Computed values

compound	symmetry	system	theory	remark	result
CdHgO2	Pmmn	-	r2SCAN+rVV10	-	589 nm reflectivity 26.63 %; optical constant n at 589 nm 2.864; imaginary part of the refractive index at 589 nm 0.826; optical constant n at 193 nm 1.795; imaginary part of the refractive index at 193 nm 1.075
GeTe2	I-42d	(110) surface, 8.3 Å film	HSE06 hybrid DFT	doubtful: it includes the strain energy of another functional's geometry	surface energy 0.42 J/m²